DFT results

* Cr2Fe4AlGa in P-4m2: MACE-MPA-0 (machine-learned potential) atomic volume 12.5 Å³ per atom
* AuSc, (110) thin film, t ≈ 14 Å, outermost Sc atoms replaced with Ti: optB88-vdW E$_{vac}$ − E$_F$ 3.93 eV
* AgAuBaGe$_2$ in I-4m2, neutral gold self-interstitial (Au$_{\mathrm{i}}$), 25-atom cell, chemical potentials of the pure elements: HSE06 (remark: doubtful: it includes the strain energy of another functional's geometry) formation energy E$_f$ 1.70 eV
* MgB(11-20) surface in R-3m, 4.7 Å slab: HISS (remark: doubtful: it includes the strain energy of another functional's geometry) surface energy 1.79 J/m²